Simulation summary

Task: estimate the r²SCAN ΔSCF result for sulfur substituting for arsenic adjacent to tin substituting for gallium in GaAs (charge 0, atom: Sn with 3 As at 2.68 to 2.69 Å and 1 S at 3.13 Å, part of the defect) (remark: such values missed their lab check, which had only other elements; one k-point can split like atoms by about 0.3 eV).
Answer: Sn 3d core-level shift with respect to Sn_Ga in the +1 charge state -1.33 eV, initial-state term of ΔE<sub>B</sub>(Sn 3d) (reference: Sn on the Ga site, defect charge +1) -1.40 eV and final-state component of the Sn 3d CLS (vs. Sn_Ga with q = +1) 0.07 eV